Simulation summary

We ran PBEsol on Hf₀.₅Zr₀.₅O₂:Sc,Nb (12.5 and 12.5 cat%, respectively) in the monoclinic P21/c phase (fully relaxed, single Hf₁₂Zr₁₂Sc₄Nb₄O₆₄ SQS) (remark: not checked against measurements) and found that its energy referenced to the polar Pca21 structure is -56.9 meV per formula unit. When dysprosium-doped tetragonal ZrO₂ (space group P42/nmc) with Dy on 18.8% of its cation sites and compensating vacancies on 4.69% of its O sites (fully relaxed, single Zr₂₆Dy₆O₆₁ SQS) is calculated with HSE06 on r2SCAN+rVV10 geometries (remark: the same calculation in r2SCAN+rVV10 missed its lab check; the polar phase is strongly distorted; a more distorted form of the stress-free polar phase is lower; nearer to cubic than to tetragonal), the energy referenced to the polar Pca21 structure is -64.7 meV per formula unit. When P42/nmc Hf₀.₅Zr₀.₅O₂ containing 6.25 cation% La, 6.25 cation% Sc and compensating vacancies on 3.12% of O sites (fully relaxed, single Hf₁₄Zr₁₄La₂Sc₂O₆₂ SQS) is calculated with HSE06 on r2SCAN+rVV10 geometries (remark: the same calculation in r2SCAN+rVV10 missed its lab check; the polar phase is strongly distorted), the energy referenced to the polar Pca21 structure is 1.7 meV per formula unit. When the antipolar Pbca polymorph of HfO₂ co-substituted with aluminum (12.5% of metal sites) and titanium (6.25% of metal sites) and compensated by oxygen vacancies (3.12% of oxygen sites) (fully relaxed, single Hf₂₆Al₄Ti₂O₆₂ SQS) is calculated with HSE06 on r2SCAN+rVV10 geometries (remark: not checked against measurements; the polar phase is strongly distorted), the energy referenced to the polar Pca21 structure is 26.5 meV per formula unit. We ran HSE06 on r2SCAN+rVV10 geometries on indium-doped tetragonal Hf₀.₅Zr₀.₅O₂ (space group P42/nmc) with In on 12.5% of its cation sites and compensating vacancies on 3.12% of its O sites (fully relaxed, single Hf₁₄Zr₁₄In₄O₆₂ SQS) (remark: the same calculation in r2SCAN+rVV10 missed its lab check) and found that its energy referenced to the polar Pca21 structure is 12.2 meV per formula unit. When a Pbcn-phase Hf₀.₅Zr₀.₅O₂ supercell with substitutional doping of 6.25 Nb per 100 cations and 3.12 N per 100 anions (fully relaxed, single Hf₁₅Zr₁₅Nb₂O₆₂N₂ SQS) is calculated with r2SCAN+rVV10 (remark: not checked against measurements), the energy referenced to the polar Pca21 structure is 74.8 meV per formula unit. We ran r2SCAN on the P21/c monoclinic phase of ZrO₂ with Mg dopants at 6.25% of cation sites and charge-neutralizing O vacancies at 3.12% of sites (fully relaxed, single Zr₃₀Mg₂O₆₂ SQS) (remark: not checked against measurements) and found that its energy referenced to the polar Pca21 structure is -52.8 meV per formula unit. When antipolar orthorhombic (Pbca) Hf0.5Zr0.5O2 with La on 12.5% of the cation sites and Ta on 12.5% of the cation sites (stress-free, one quasi-random Hf12Zr12La4Ta4O64 cell) is calculated with HSE06 on r2SCAN+rVV10 geometries (remark: not checked against measurements; the polar phase is strongly distorted), the energy referenced to the polar Pca21 structure is 15.5 meV per formula unit. When tetragonal ZrO₂ in P42/nmc with Si on 6.25% of cation sites, dopants filling adjacent cation planes in sequence, normal to c of the polar phase (Zr₃₀Si₂O₆₄ supercell, zero stress) is calculated with PBEsol (remark: the same calculation in r2SCAN+rVV10 missed its lab check), the energy referenced to the polar Pca21 structure is -56.0 meV per formula unit. When HfO₂:In,Ta (6.25 and 6.25 cat%, respectively) in the monoclinic P21/c phase (fully relaxed, single Hf₂₈In₂Ta₂O₆₄ SQS) is calculated with LDA (remark: not checked against measurements), the energy referenced to the polar Pca21 structure is -41.9 meV per formula unit. When antipolar orthorhombic (Pbca) HfO2 with Zr on 50% of the cation sites, with the dopants filling adjacent cation planes in turn, normal to the polar phase's c axis (stress-free, Hf16Zr16O64 cell) is calculated with HSE06 on r2SCAN+rVV10 geometries (remark: not checked against measurements), the energy referenced to the polar Pca21 structure is -10.4 meV per formula unit. When P21/c ZrO₂ co-doped with 3.12% Ta on the cation sublattice and 1.56% N on the anion sublattice (fully relaxed, single Zr₃₁TaO₆₃N SQS) is calculated with r2SCAN+rVV10 (remark: not checked against measurements), the energy referenced to the polar Pca21 structure is -37.0 meV per formula unit. We ran HSE06 on r2SCAN+rVV10 geometries on monoclinic (P21/c) Hf0.25Zr0.75O2 with Ce on 6.25% of the cation sites (stress-free, one quasi-random Zr23Hf7Ce2O64 cell) (remark: not checked against measurements) and found that its energy referenced to the polar Pca21 structure is -51.3 meV per formula unit. When the P21/c monoclinic phase of HfO₂ with La dopants at 6.25% of cation sites and charge-neutralizing O vacancies at 1.56% of sites (fully relaxed, single Hf₃₀La₂O₆₃ SQS) is calculated with PBEsol (remark: not checked against measurements), the energy referenced to the polar Pca21 structure is -32.6 meV per formula unit. When antipolar orthorhombic (Pbca) ZrO2 with Sn on 3.12% of the cation sites and uncompensated vacancies on 1.56% of the O sites (stress-free, one quasi-random Zr31SnO63 cell) is calculated with r2SCAN+rVV10 (remark: not checked against measurements), the energy referenced to the polar Pca21 structure is -8.4 meV per formula unit. When the antipolar Pbca polymorph of Hf₀.₅Zr₀.₅O₂ co-substituted with lanthanum (12.5% of metal sites) and silicon (6.25% of metal sites) and compensated by oxygen vacancies (3.12% of oxygen sites) (fully relaxed, single Hf₁₃Zr₁₃La₄Si₂O₆₂ SQS) is calculated with PBEsol (remark: not checked against measurements), the energy referenced to the polar Pca21 structure is -0.2 meV per formula unit. We ran LDA on monoclinic (P21/c) ZrO2 with Ga on 3.12% of the cation sites and Ta on 3.12% of the cation sites (stress-free, one quasi-random Zr30GaTaO64 cell) (remark: not checked against measurements) and found that its energy referenced to the polar Pca21 structure is -39.6 meV per formula unit. When HfO₂, tetragonal, S.G. P42/nmc, cation sites 6.25% Gd and 6.25% Ta (fully relaxed, single Hf₂₈Gd₂Ta₂O₆₄ SQS) is calculated with r2SCAN+rVV10 (remark: this method missed its lab check; the tetragonal cell is distorted, and is tetragonal only on average), the energy referenced to the polar Pca21 structure is 52.8 meV per formula unit. We ran r2SCAN+rVV10 on germanium-doped Hf₀.₅Zr₀.₅O₂, monoclinic P21/c polymorph, 9.38% cation-site doping (fully relaxed, single Zr₁₅Hf₁₄Ge₃O₆₄ SQS) (remark: not checked against measurements) and found that its energy referenced to the polar Pca21 structure is -28.8 meV per formula unit. We ran PBEsol on ZrO₂:Al,Ta (6.25 and 6.25 cat%, respectively) in the monoclinic P21/c phase (fully relaxed, single Zr₂₈Al₂Ta₂O₆₄ SQS) (remark: not checked against measurements) and found that its energy referenced to the polar Pca21 structure is -51.9 meV per formula unit. We ran r2SCAN+rVV10 on monoclinic (P21/c) Hf0.5Zr0.5O2 with C on 12.5% of the cation sites (stress-free, one quasi-random Hf14Zr14C4O64 cell) (remark: not checked against measurements) and found that its energy referenced to the polar Pca21 structure is -26.7 meV per formula unit. When the P21/c monoclinic phase of Hf₀.₅Zr₀.₅O₂ with Co dopants at 3.12% of cation sites and charge-neutralizing O vacancies at 1.56% of sites (fully relaxed, single Zr₁₆Hf₁₅CoO₆₃ SQS) is calculated with HSE06 on r2SCAN+rVV10 geometries (remark: not checked against measurements), the energy referenced to the polar Pca21 structure is -66.4 meV per formula unit. When the antipolar Pbca polymorph of ZrO₂ co-substituted with yttrium (12.5% of metal sites) and cerium (6.25% of metal sites) and compensated by oxygen vacancies (3.12% of oxygen sites) (fully relaxed, single Zr₂₆Y₄Ce₂O₆₂ SQS) is calculated with r2SCAN+rVV10 (remark: not checked against measurements; the polar phase is strongly distorted; the antipolar phase is strongly distorted), the energy referenced to the polar Pca21 structure is 0.9 meV per formula unit. We ran PBEsol on cadmium-doped tetragonal HfO₂ (space group P42/nmc) with Cd on 3.12% of its cation sites and compensating vacancies on 1.56% of its O sites (fully relaxed, single Hf₃₁CdO₆₃ SQS) (remark: the same calculation in r2SCAN+rVV10 missed its lab check; the tetragonal cell has distorted in this method) and found that its energy referenced to the polar Pca21 structure is 56.5 meV per formula unit. When antipolar orthorhombic (Pbca) Hf0.5Zr0.5O2 with Sn on 12.5% of the cation sites (stress-free, one quasi-random Hf14Zr14Sn4O64 cell) is calculated with LDA (remark: not checked against measurements), the energy referenced to the polar Pca21 structure is -13.8 meV per formula unit. When co-substituted antipolar Pbca-ZrO₂ with Nb at a cation fraction of 3.12% and N at an anion fraction of 1.56% (fully relaxed, single Zr₃₁NbO₆₃N SQS) is calculated with HSE06 on r2SCAN+rVV10 geometries (remark: not checked against measurements), the energy referenced to the polar Pca21 structure is -4.4 meV per formula unit. When P42/nmc-phase Hf₀.₅Zr₀.₅O₂ whose cation sites are 12.5% Nb and whose anion sites are 6.25% N (fully relaxed, single Hf₁₄Zr₁₄Nb₄O₆₀N₄ SQS) is calculated with PBEsol (remark: the same calculation in r2SCAN+rVV10 missed its lab check), the energy referenced to the polar Pca21 structure is 45.5 meV per formula unit. We ran HSE06 on r2SCAN+rVV10 geometries on monoclinic (P21/c) ZrO2 with Sm on 18.8% of the cation sites and compensating vacancies on 4.69% of the O sites (stress-free, one quasi-random Zr26Sm6O61 cell) (remark: not checked against measurements; the polar phase is strongly distorted) and found that its energy referenced to the polar Pca21 structure is -14.6 meV per formula unit. When the P21/c monoclinic phase of HfO₂ with Ga dopants at 18.8% of cation sites and charge-neutralizing O vacancies at 4.69% of sites (fully relaxed, single Hf₂₆Ga₆O₆₁ SQS) is calculated with HSE06 on r2SCAN+rVV10 geometries (remark: not checked against measurements), the energy referenced to the polar Pca21 structure is -91.4 meV per formula unit. When Te-doped antipolar orthorhombic Pbca Hf₀.₅Zr₀.₅O₂ with 3.12% of the cation sites occupied by Te (fully relaxed, single Zr₁₆Hf₁₅TeO₆₄ SQS) is calculated with PBEsol (remark: not checked against measurements), the energy referenced to the polar Pca21 structure is -10.5 meV per formula unit. We ran LDA on P21/c ZrO₂ co-doped with 12.5% Nb on the cation sublattice and 6.25% N on the anion sublattice (fully relaxed, single Zr₂₈Nb₄O₆₀N₄ SQS) (remark: not checked against measurements) and found that its energy referenced to the polar Pca21 structure is -51.5 meV per formula unit. We ran r2SCAN+rVV10 on P42/nmc-phase Hf₀.₅Zr₀.₅O₂ with 6.25% Y cation substitution, charge-compensated by vacancies on 1.56% of O sites, plus uncompensated vacancies on another 1.56% of O sites (fully relaxed, single Hf₁₅Zr₁₅Y₂O₆₂ SQS) (remark: this method missed its lab check) and found that its energy referenced to the polar Pca21 structure is 11.9 meV per formula unit.